{"compound": "YTl2NaCl6", "space_group": "I4/m", "method": "r2SCAN", "ΔE_f [eV atom⁻¹]": -2.0}
{"compound": "Sn2CuNi", "space_group": "P-3m1", "method": "r2SCAN", "ΔE_f [eV atom⁻¹]": -0.1}
{"compound": "PdPt4SnP", "space_group": "P4/mmm", "method": "r2SCAN", "ΔE_f [eV atom⁻¹]": -0.5}
{"compound": "defect chalcopyrite Ga2HgSe4", "method": "r2SCAN", "ΔE_f [eV atom⁻¹]": -0.6}
{"compound": "Ga9Zr3H", "space_group": "P-3m1", "method": "r2SCAN", "ΔE_f [eV atom⁻¹]": -0.4}
{"compound": "Sc3ZnO", "space_group": "Pm-3m", "method": "r2SCAN", "ΔE_f [eV atom⁻¹]": -1.5}
{"compound": "ScNi2In", "space_group": "Fm-3m", "method": "r2SCAN", "ΔE_f [eV atom⁻¹]": -0.5}
{"compound": "MnBa2O3", "space_group": "C2/c", "method": "r2SCAN+U", "ΔE_f [eV atom⁻¹]": -2.6}
{"compound": "Ti3Sr4GeO12", "space_group": "Im-3m", "method": "r2SCAN", "ΔE_f [eV atom⁻¹]": -3.2}
{"compound": "PbPd2Yb", "space_group": "Fm-3m", "method": "r2SCAN+rVV10", "ΔE_f [eV atom⁻¹]": -0.7}
{"compound": "rock-salt CdO", "method": "r2SCAN+rVV10", "ΔE_f [eV atom⁻¹]": -1.3, "experiment": "formation enthalpy = -259.4 kJ/mol (298 K)"}
{"compound": "SrThSc2Si2", "space_group": "P4/nmm", "method": "PBEsol", "ΔE_f [eV atom⁻¹]": -0.5}
{"compound": "RuCaBaSi", "space_group": "P4/nmm", "method": "r2SCAN+rVV10", "ΔE_f [eV atom⁻¹]": -0.5}
{"compound": "PbAsF9", "space_group": "C2/c", "method": "r2SCAN", "ΔE_f [eV atom⁻¹]": -2.1}
{"compound": "Al4UTh", "space_group": "F-43m", "method": "PBE", "ΔE_f [eV atom⁻¹]": -0.2}
{"compound": "SnBaNa2Te4", "space_group": "I-42m", "method": "r2SCAN+rVV10", "ΔE_f [eV atom⁻¹]": -1.1}